Simulation summary

Crystal; Space group; Case; Theory; Remark; Result
gas-phase ligand exchange Rh(hfac)(CO)2 + Al(CH3)3 → Rh(CH3)(CO)2 + Al(hfac)(CH3)2; -; hfac: hexafluoroacetylacetonate; ωB97M-V//ωB97X-D3(BJ); "not checked against measurements; one step's saddle wasn't found in DFT"; ΔHTS (298 K, singlet, step 1 of 2, vs. separated reactants) -18.7 kJ mol⁻¹
GaAs; -; point defect Na_{i}, lowest-energy state along the hop path; r2SCAN meta-GGA; this method missed its lab check; elastic dipole P at charge +1, Fermi level at the valence band maximum, with Pij = P δij (positive for expansion of the host) 7.5 eV
the gas-phase dissociative electron attachment e⁻ + GaMe(SMe) → Ga(SMe) + CH3⁻; -; -; PBE0-D3(BJ)//ωB97X-D3(BJ); not checked against measurements; Eth (thermochemical, 0 K) 1.31 eV
oxygen vacancy with incorporated selenium near the interface of amorphous SiO2 on amorphous InGaZnO4, model 2; -; 0.5 Å deep in a-InGaZnO4, measured from interface 1; HSE06 hybrid DFT; "one site in one model; a metastable level; includes a wider rearrangement of the stack; this method missed its lab check"; thermodynamic transition level ε(+1/0) relative to the valence band maximum of amorphous InGaZnO4 1.17 eV
β-Si3N4(0001) with 6.0 OH and 6.0 NH per nm²; -; tetrakis(tert-butoxo)hafnium adsorbed, 1.50 nm² cell; r²SCAN+rVV10; the slab has a lower form; "adsorption-induced dipole moment per cell, positive if its positive end points away from the surface 1.21 e Å; ΔE_ZPE of adsorption 0.06 eV; harmonic-limit adsorption entropy at 250 °C, 1 bar -259 J/(mol K)"
NbAs; I41md; freestanding 2.36-nm-thick (001)-oriented thin film, asymmetric slab of 16 atomic layers, Nb-terminated top surface; RPBE on rescaled r²SCAN geometries; this method missed its lab check on elements' work functions; work function Φ averaged over both faces 4.26 eV
the gas-phase dissociative ionization e⁻ + SnCl4(NH3) → SnCl4 + NH3⁺ + 2 e⁻; -; -; PBE0-D3(BJ)//ωB97X-D3(BJ); not checked against measurements; Eth (thermochemical, 0 K) 10.64 eV
gaseous NiH; -; name: nickel monohydride; ωB97M-V//ωB97X-D3(BJ); -; ground state multiplicity M 2
InAs (space group F-43m) doped with 6.6×10²⁰ cm⁻³ Be occupying 3.7% of the In sublattice; -; neutral dopants in a periodic supercell, lattice constants fixed at the undoped r2SCAN+rVV10 values, without SOC; LAK on r²SCAN geometries; not checked against measurements; "shift of the valence band maximum on doping, referenced to the host atomic cores 0.039 eV; remaining spectral weight at the top of the valence band 98 %; proportion of the VBM wavefunction residing on Be 0.3 %; doping-induced conduction band edge shift (aligned at the host cores) 0.063 eV; unfolded weight at the conduction band edge Ec 100 %; beryllium character of the conduction band edge 1.2 %"
an isolated pair of neutral Ga and Tl atoms; -; lowest electronic state found; scalar-relativistic r²SCAN; -; "E_HOMO at R = 0.35 Å -3.87 eV; E_HOMO at R = 0.4 Å -4.07 eV; E_HOMO at R = 0.45 Å -5.28 eV; E_HOMO at R = 0.5 Å -5.19 eV; E_HOMO at R = 0.6 Å -5.40 eV; E_HOMO at R = 0.7 Å -5.88 eV"
RhAl; Pm-3m; antisite mixing between the sublattices, LRO parameter 0.75, ordered = 1, random = 0; DFT (PBEsol); -; "typical Al–Al nearest-neighbor distance 2.72 Å; typical shortest Al–Rh distance for each Al atom 2.50 Å; typical Rh–Rh nearest-neighbor distance 2.76 Å"
TiAlN2; I41/amd; point defect W_{Al}, alloy with an ordered atomic arrangement; r2SCAN meta-GGA; -; "net Bader charge of tungsten 1.60 e; local magnetic moment on W 0.0 μ_B; trace of the relaxation volume tensor 3.3 Å3; minimum W-N distance 2.10 Å"
quartz (SiO2); P3221; nearest-neighbor N_{O}–As_{Si} pair, charge +1, C1 symmetry, atom: the defect's N, with 1 Si and 1 As as neighbours; r2SCAN meta-GGA; -; "Einstein frequency along the stiffest axis (all other atoms fixed) 889 cm⁻¹; middle principal Einstein frequency of the atom with the rest of the lattice held fixed 444 cm⁻¹; lowest vibrational wavenumber from the single-atom partial Hessian (all other atoms frozen) 273 cm⁻¹"
isolated Ru adatom on Cu(111) with 25% Mo in the top layer; -; -; RPBE; "the same calculation in r2SCAN+rVV10 missed its lab check on metal adatoms; the adatom is metastable, as it's lower once it enters or rearranges the surface; the added element's arrangement is assumed"; E_ads (vs. isolated atom, negative = bound) -4.671 eV
bilayer of GaSe-type In2SSe (S-In-In-Se from the bottom) on InSe sliding from AbbA BccB to AbbA CaaC stacking; -; registry given bottom first, anions in caps, strained to a shared lattice constant a; DFT-LDA; not checked against measurements; "lattice parameter 3.913 Å; electrostatic potential step change (top − bottom, in vacuum) -16.7 mV; switchable P_2D (half the absolute change in vertical dipole per area) 0.074 pC/m; sliding barrier (out of AbbA BccB stacking) 22.87 meV per unit cell; sliding barrier per area (out of AbbA BccB stacking) 1.725 meV/Å²; sliding barrier (out of AbbA CaaC stacking) 21.59 meV per unit cell"
(2×1)-reconstructed Si(100) surface with one Si–NH2 and one Si–H per dimer, all Si–NH2 on the same side of the row; -; "Cl atom (bonded to Si; Cl-Si 2.18 Å) of intact adsorbed SiH2Cl2, coverage 0.85 × 10¹⁴ cm⁻²"; r²SCAN+rVV10; at best metastable, as a reacted form is lower; vertical distance above the highest heavy atom of the adsorbate-free surface 1.6 Å